Simulation summary

[PBE+D3] triclinic Ag6Mo10O33 [P-1] (remark: of the electrons alone, at long wavelengths): refractive index n = 2.33, optical anisotropy Δn = 0.222
[optB88-vdW] NaCl-type SrO: theoretical Eg^dir = 3.44 eV [observed: smallest direct gap = 5.79 eV (NaCl structure, 2 K, at X)]
[GGA-PBE] Laves phase RbBi2: length of lattice vector a = 9.705 Å [observed: a = 9.609 Å (C15)]
[revPBE] orthorhombic EuZnGeS4 [Fddd] (remark: in its own antiferromagnetic order): net spin moment = 0.00 μB/atom